DFT results

- gas-phase dissociative ionization e⁻ + InCl2(NMe2) → InCl2 + NMe2⁺ + 2 e⁻: CCSD(T)//ωB97X-D3(BJ) (remark: not checked against measurements; a ground state's spin is unsure; the ion is taken intact, though it has a lower isomer) 0 K thermochemical limit for the reaction 11.43 eV
- gas-phase dissociative ionization e⁻ + Se(iPr)2 → Se(iPr) + iPr⁺ + 2 e⁻: CCSD(T)//ωB97X-D3(BJ) (remark: not checked against measurements) 0 K thermochemical limit for the reaction 10.01 eV
- the gas-phase dissociative ionization e⁻ + BiF4 → BiF3⁺ + F + 2 e⁻: ωB97M-V//ωB97X-D3(BJ) (remark: not checked against measurements) 0 K thermochemical limit for the reaction 13.42 eV
- gas-phase reaction e + SnOCl2 → SnCl2 + O⁺ + 2e: CCSD(T)//ωB97X-D3(BJ) (remark: not checked against measurements) 0 K thermochemical limit for the reaction 15.89 eV
- gas-phase dissociative ionization e⁻ + ZrCp(NMe2) → ZrCp + NMe2⁺ + 2 e⁻: ωB97M-V//ωB97X-D3(BJ) (remark: not checked against measurements; a ground state's spin is unsure; the ion is taken intact, though it has a lower isomer) 0 K thermochemical limit for the reaction 12.63 eV
- gas-phase ion-pair formation e⁻ + Ta(NtBu)Cl3 → TaCl3⁻ + NtBu⁺ (rearranged) + e⁻: r2SCAN-D4//ωB97X-D3(BJ) (remark: not checked against measurements; the double hybrid and the other functionals disagree; a ground state's spin is unsure) 0 K thermochemical limit for the reaction 10.76 eV
- gas-phase dissociative ionization e⁻ + GeMe3(SiH3) → GeMe3 + SiH3⁺ + 2 e⁻: CCSD(T)//ωB97X-D3(BJ) (remark: not checked against measurements) 0 K thermochemical limit for the reaction 11.27 eV
- process AgO(g) + e⁻ → Ag⁺(g) + O(g) + 2e⁻: ωB97M-V//ωB97X-D3(BJ) (remark: not checked against measurements) 0 K thermochemical limit for the reaction 9.36 eV
- the gas-phase dissociative electron attachment e⁻ + PMe → P⁻ + CH3: B2GP-PLYP-D3(BJ)//ωB97X-D3(BJ) (remark: not checked against measurements) 0 K thermochemical limit for the reaction 1.99 eV
- the gas-phase dissociative ionization e⁻ + iPr-fmd → (CH3)2CHNCH + NiPr⁺ (rearranged) + 2 e⁻, parent molecule: the neutral radical of the N,N'-diisopropylformamidinato ligand: PBE0-D3(BJ)//ωB97X-D3(BJ) (remark: not checked against measurements) 0 K thermochemical limit for the reaction 10.01 eV
- gas-phase ion-pair formation e⁻ + SiMeCl → SiMe⁺ + Cl⁻ + e⁻: B2GP-PLYP-D3(BJ)//ωB97X-D3(BJ) (remark: not checked against measurements) 0 K thermochemical limit for the reaction 7.92 eV
- SiHFCl + Cl⁻ channel of DEA to gaseous SiHFCl2: B2GP-PLYP-D3(BJ)//ωB97X-D3(BJ) (remark: not checked against measurements) 0 K thermochemical limit for the reaction 1.29 eV
- gas-phase ion-pair dissociation e⁻ + CClBr2I → CClBr2⁺ + I⁻ + e⁻: B2GP-PLYP-D3(BJ)//ωB97X-D3(BJ) (remark: not checked against measurements) 0 K thermochemical limit for the reaction 6.57 eV
- gas-phase dissociative electron attachment e⁻ + RhMeF → RhMe⁻ + F: CCSD(T)//ωB97X-D3(BJ) (remark: not checked against measurements; spin-contaminated) 0 K thermochemical limit for the reaction 2.87 eV
- dissociative ionization of gas-phase TaCl2(OH) by electron impact to give TaCl(OH)⁺ + Cl + 2e⁻: r2SCAN-D4//ωB97X-D3(BJ) (remark: not checked against measurements; a ground state's spin is unsure) 0 K thermochemical limit for the reaction 12.18 eV
- MoFCl + Cl⁻ channel of DEA to gaseous MoFCl2: B2GP-PLYP-D3(BJ)//ωB97X-D3(BJ) (remark: not checked against measurements) 0 K thermochemical limit for the reaction 0.57 eV
- dissociative electron capture by gaseous MoF2(NH2) to give MoF(NH2)⁻ and atomic fluorine: ωB97M-V//ωB97X-D3(BJ) (remark: not checked against measurements; a ground state's spin is unsure) 0 K thermochemical limit for the reaction 4.70 eV
- dissociative electron capture by gaseous IrH(PF3)2 to give Ir(PF3)2⁻ and atomic hydrogen: B2GP-PLYP-D3(BJ)//ωB97X-D3(BJ) (remark: not checked against measurements) 0 K thermochemical limit for the reaction 0.16 eV
- gas-phase ion-pair formation e⁻ + HfCl3(NEt2) → HfCl2(NEt2)⁺ (rearranged) + Cl⁻ + e⁻: ωB97M-V//ωB97X-D3(BJ) (remark: not checked against measurements) 0 K thermochemical limit for the reaction 8.06 eV
- the gas-phase dissociative ionization e⁻ + SiMeCl2 → SiMeCl⁺ + Cl + 2 e⁻: B2GP-PLYP-D3(BJ)//ωB97X-D3(BJ) (remark: not checked against measurements) 0 K thermochemical limit for the reaction 11.83 eV
- gas-phase electron-impact dissociative ionization e + IrI(CO) → IrI⁺ + CO + 2e: CCSD(T)//ωB97X-D3(BJ) (remark: not checked against measurements; a ground state's spin is unsure) 0 K thermochemical limit for the reaction 10.81 eV
- the gas-phase dissociative electron attachment e⁻ + ReO3 → ReO2⁻ + O: PBE0-D3(BJ)//ωB97X-D3(BJ) (remark: not checked against measurements) 0 K thermochemical limit for the reaction 4.03 eV
- SiHBrI + Br⁻ channel of DEA to gaseous SiHBr2I: B2GP-PLYP-D3(BJ)//ωB97X-D3(BJ) (remark: not checked against measurements) 0 K thermochemical limit for the reaction 0.53 eV
- gas-phase ion-pair formation e⁻ + Sn(SMe)4 → Sn(SMe)3⁺ + SMe⁻ + e⁻: B2GP-PLYP-D3(BJ)//ωB97X-D3(BJ) (remark: not checked against measurements) 0 K thermochemical limit for the reaction 7.58 eV
- the gas-phase dissociative ionization e⁻ + GaCl2(OMe) → GaCl2⁺ + OCH3 + 2 e⁻: ωB97M-V//ωB97X-D3(BJ) (remark: not checked against measurements) 0 K thermochemical limit for the reaction 11.70 eV
- the gas-phase dissociative ionization e⁻ + WCl5(OiPr) → WCl5 + OiPr⁺ (rearranged) + 2 e⁻: ωB97M-V//ωB97X-D3(BJ) (remark: not checked against measurements) 0 K thermochemical limit for the reaction 8.30 eV
- gas-phase dissociative attachment (e + TiO(OH) → OH + TiO⁻): ωB97M-V//ωB97X-D3(BJ) (remark: not checked against measurements) 0 K thermochemical limit for the reaction 3.47 eV
- gas-phase dissociative ionization e⁻ + InMe(dmp) → In(dmp) + CH3⁺ + 2 e⁻, dmp: 3-dimethylaminopropyl: B2GP-PLYP-D3(BJ)//ωB97X-D3(BJ) (remark: not checked against measurements) 0 K thermochemical limit for the reaction 10.93 eV
- SnF(NH2)2 + F⁻ channel of DEA to gaseous SnF2(NH2)2: CCSD(T)//ωB97X-D3(BJ) (remark: not checked against measurements) 0 K thermochemical limit for the reaction 1.64 eV
- gas-phase ion-pair formation e⁻ + PN → P⁻ + N⁺ + e⁻, parent molecule: phosphorus mononitride: B2GP-PLYP-D3(BJ)//ωB97X-D3(BJ) (remark: not checked against measurements) 0 K thermochemical limit for the reaction 19.98 eV
- gas-phase dissociative ionization e⁻ + InH2(hmds) → InH(hmds)⁺ + H + 2 e⁻, hmds: bis(trimethylsilyl)amido: r2SCAN-D4//ωB97X-D3(BJ) (remark: not checked against measurements) 0 K thermochemical limit for the reaction 8.77 eV
- the gas-phase dissociative electron attachment e⁻ + AlMe2(OSiMe3) → AlMe2⁻ + OSiMe3: B2GP-PLYP-D3(BJ)//ωB97X-D3(BJ) (remark: not checked against measurements) 0 K thermochemical limit for the reaction 5.14 eV